Calculated properties

rev-vdW-DF2 gives the reaction Zn(acac)* → Zn* + acac* on Rh(111) (acac: acetylacetonate) (remark: this method missed its lab check) an activation barrier from the adsorbed reactant of 0.36 eV.
rev-vdW-DF2 predicts that the dissociation of adsorbed CH2C(C)CCH into adsorbed CH2CC and adsorbed CHC on the Ru/Si-terminated (110) surface of CsCl-type RuSi (remark: this method missed its lab check) has an activation barrier from the adsorbed reactant of 1.27 eV.